When MoOCl adsorbed on Si-terminated Mo3Si(110) precovered with 8.9 O per nm² (1.35 nm² cell) is calculated with RPBE//rev-vdW-DF2 (remark: the same calculation in rev-vdW-DF2 missed its lab check on clean surfaces; the surface itself rearranges; the layer rearranges into a higher form than its reference, and a lower one may exist; the layer has a lower arrangement that the search missed), the chemisorption or physisorption energy (negative if bound) is -3.61 eV and the change in adsorption energy relative to the clean surface (positive = weaker binding) is 0.33 eV.
When a C atom (bonded to 3 H and N; C-N 1.50 Å) of intact adsorbed Hf(NEtMe)4 on surface of dried amorphous SiO2, with exposed Si atoms under strain and 1.4 free OH per square nanometre (coverage 0.69 per nm²) is calculated with HSE06 ΔSCF on r²SCAN+rVV10 geometries (remark: not checked against measurements; one small patch, and a learned potential made the glass; the surface is metastable, as it has a lower form; at best metastable, as a reacted form is lower), the C 1s binding-energy shift relative to gas-phase Hf(NEtMe)4 (C bonded to 3 H and N), averaged over 4 atoms of this kind is 0.86 eV.
When Ir(C2H4)2Cp adsorbed on Ir(111) precovered with 3.7 NH per nm² (1.61 nm² cell) is calculated with r²SCAN+rVV10//rev-vdW-DF2 (remark: the same calculation in rev-vdW-DF2 missed its lab check on clean surfaces; the layer has a lower arrangement that the search missed; the search may have missed a lower arrangement of the layer; it binds differently on the clean surface), the change in adsorption energy relative to the clean surface (positive = weaker binding) is 0.25 eV.
We ran r²SCAN+rVV10 on a single Y adatom on Ru(0001), with a full layer of H in fcc hollows and found that its nearest H neighbor distance in the transition-state geometry of the most favorable hop is 2.09 angstrom, its vertical distance above the clean surface's outermost atom at the saddle of the minimum-barrier hop is 1.16 angstrom, its atoms-in-molecules (AIM) charge at the saddle point of the minimum-barrier hop is 1.58 e and its absolute Hirshfeld spin moment of the adatom at the saddle point of the easiest hop is 0.00 μB.
When an Ir_La center in hexagonal lanthanum sesquioxide [P-3m1] is calculated with r²SCAN, the iridium Bader net charge at a total defect charge of -2 is 0.46 e and the iridium Bader net charge at a total defect charge of -4 is -0.43 e.
We ran harmonic transition-state theory on optB88-vdW//rev-vdW-DF2 on cleavage of SiCl4* into SiCl3* and Cl* on CsCl-structured RuSi(110) with Ru/Si termination and 12.3 preadsorbed F per nm² (0.97 nm² cell) (remark: the same calculation in rev-vdW-DF2 missed its lab check on clean surfaces' barriers; the layer has a lower arrangement that the search missed; the surface itself rearranges; counts from the reactant's rearranged layer; the top may be too high, as its layer is in a higher form than the reactant's; may include a further rebuilding of the surface; only an estimate, as no saddle converged; DFT didn't follow the whole path) and found that its log10 of the reactive sticking coefficient at 300 °C, neglecting site blocking by the layer is -32.8.
When the reaction Rh(CH2CHCH2)(CO)2* → Rh(CH2CHCH)(CO)2* + H* on Rh(111) precovered with 2.0 CH2CHCH2 per nm² (1.01 nm² cell) is calculated with harmonic transition-state theory on r²SCAN+rVV10//rev-vdW-DF2 (remark: the same calculation in rev-vdW-DF2 missed its lab check on clean surfaces' barriers; the slab's lower magnetic state isn't used; may be too fast, as any rise to the separated fragments isn't counted), the base-10 logarithm of the forward reaction rate constant in s⁻¹ at 200 °C is 7.0, the base-10 logarithm of the forward reaction rate constant in s⁻¹ at 300 °C is 8.0, the base-10 logarithm of the forward reaction rate constant in s⁻¹ at 400 °C is 8.8 and the log10 of the reactive sticking coefficient at 300 °C, neglecting site blocking by the layer is 0.0.
When a Zn atom (bonded to 4 O; 2.39 Å from the defect) (the higher in coupling of 2 such) at interstitial H (charge -1; as a hydroxyl; nearest metals Zn at 2.4 Å, Zn at 2.4 Å, Zn at 2.5 Å, In at 2.5 Å and In at 3.1 Å) in a-In-Zn-O (cation ratio In:Zn = 5:1) is calculated with HSE06 on r²SCAN geometries (remark: such values missed their lab check; a learned potential made the glass; metals trap two of the electrons, and in HSE06 such forms are almost never as stable as charge +1; includes a lasting rearrangement of the glass), the QCC C_Q for Zn-67 is 35.9 MHz.
We ran ωB97M-V//ωB97X-D3(BJ) on the gas-phase reaction Mo(cyclo[CH2CHCHCHCHCHCH])(CO)2 + Si(CH3)(OSiH3)3 → Mo(cyclo[CH2CHCHCHCHCHCH])(Si(OSiH3)3)(CH3)(CO)2 (second reactant: a molecular model of a methyl; surface modeled: a low-k organosilicate) (remark: not checked against measurements; the path may end in a higher isomer of the product) and found that its enthalpy of reaction at 298 K is -29.0 kJ/mol, its reaction Gibbs free energy (T = 100 °C, p = 1 bar) is 47.8 kJ/mol, its reaction Gibbs free energy (T = 200 °C, p = 1 bar) is 68.6 kJ/mol, its reaction Gibbs free energy (T = 300 °C, p = 1 bar) is 89.3 kJ/mol and its reaction Gibbs free energy (T = 400 °C, p = 1 bar) is 109.8 kJ/mol.
When a Zn atom (bonded to 4 O; 2.37 Å from the defect) at interstitial H (charge +1; as a hydroxyl; nearest metals Zn at 2.4 Å, Ga at 2.4 Å, Zn at 2.5 Å, Zn at 2.7 Å and Ga at 2.9 Å) in amorphous Ga-Zn oxide (Ga:Zn = 1:2) is calculated with LAK on r²SCAN geometries (remark: such values missed their lab check; a learned potential made the glass), the QCC C_Q for Zn-67 is 7.0 MHz.
When Se on P's site next to a vacancy of P in zinc-blende InP [F-43m] (charge +1, spin 1/2, about C1 symmetry, nucleus: Se with 4 In at 2.67 to 3.10 Å, part of the defect, 6.17 Å from the atom with the most spin) is calculated with DD-PBE0 on HSE06 geometries (remark: this charge is never the stable one; the isotropic part lacks core polarization), the isotropic ⁷⁷Se hyperfine coupling constant is 142 MHz and the axial part b of the ⁷⁷Se hyperfine interaction (A∥ = a_iso + 2b) is 4.68 MHz.
We ran PBEsol on r²SCAN geometries on vacancy-mediated Re diffusion in Nb4N3 [I4/mmm] (on Nb's site, paired with a vacancy of Nb) (remark: not checked against measurements) and found that its E_b(solute–vacancy), with E_b > 0 for attraction is 0.15 eV.
We ran r²SCAN on Si-site S at the commensurate tetragonal WSi2(110)/TiN(111) heterointerface, N-terminated on the TiN side (substituting on the most compressed Si site, one solute atom per 0.71 nm², matched at 4:9 surface cells, rotated by 0.2°, TiN strained by 1.2% and 0.4%) (remark: not checked against measurements; an idealized interface, with no sites tried inside the TiN; the solute relaxes over 1 Å off that site) and found that its segregation energy E_seg (zero: solute substituting in bulk WSi2, negative: bound) is -0.13 eV.
When Si-Si cleavage by HF2⁻(aq) in silicon modeled as the SiH3-SiH3 cluster (2 further explicit waters, etchant at 1 mol/L, associative path) is calculated with LC-ωPBE-D3(BJ)/SMD//B3LYP-D4 (remark: this method missed its lab check), the free energy of the pre-reaction complex with respect to the isolated reactants at 25 °C is 29.7 kJ/mol, the G(TS1) − G(separated reactants) for Si–F formation at 25 °C is 70.5 kJ/mol, the relative Gibbs energy of intermediate 1 (adduct, 25 °C, separated reactants = 0) is 66.0 kJ/mol, the relative Gibbs energy ΔG of INT2 (bond cleaved, incoming group bound to the central atom, 25 °C, separated reactants as zero) is 114.2 kJ/mol, the free-energy change from the separated reactants to the third transition state at 25 °C (formation of the Si-F bond and transfer of 3 H) is 114.5 kJ/mol and the product-complex free energy at 25 °C, referenced to the free reactants is -67.7 kJ/mol.
When Be_C-O_C in diamond (carbon) (charge +1, spin 1/2, about Cs symmetry, nucleus: C with 3 C at 1.50 to 1.53 Å and 1 Be at 1.63 Å, 2.71 Å from the atom with the most spin, mean of 2 alike) is calculated with HSE, the ¹³C isotropic hyperfine parameter a_iso is 16.9 MHz, the anisotropic ¹³C HFC A_aniso (A∥ = A_iso + 2A_aniso) is 8.37 MHz, the atomic spin population (Voronoi partitioning) is 0.062 electrons, the net s-electron spin within the atom's projector augmented-wave sphere is 0.004 electrons and the local p-channel spin population (PAW-sphere projection) is 0.042 electrons.
We ran r²SCAN on the recoil ejection of Zn from the surface of OH-terminated a-InGaZnO4, reconstructed, with 3.4 Br/nm² substituted for OH (kick along the outward normal to the Zn atom, which has 3 Zn-O and 1 Zn-Br bonds to the surface and lies 1.80 Å below the highest atom, 1.16 nm² cell at 0 K) (remark: a learned potential made the glass) and found that its mean zinc-oxygen bond length to the surface before the kick is 1.97 angstrom, its initial length of the Zn–Br bond to the surface is 2.46 angstrom, its atoms-in-molecules (AIM) charge on the kicked Zn before the impulse is 1.22 e, its average net atomic charge (Bader) per Br atom bonded to it before the recoil is applied is -0.53 e and its average net atomic charge (Bader) per O atom bonded to it before the recoil is applied is -1.26 e.